Calculated properties

At the LAK on r2SCAN geometries level, an In atom (bonded to 6 O at 2.13 to 2.36 Å) in amorphous InGaZnO4 (cooled at 3 K/ps) (defect-free, quenched sample 4) (remark: such values missed their lab check, which had only other elements; a learned potential made the glass) shows a ¹¹⁵In NMR quadrupolar coupling parameter C_Q of 245 MHz.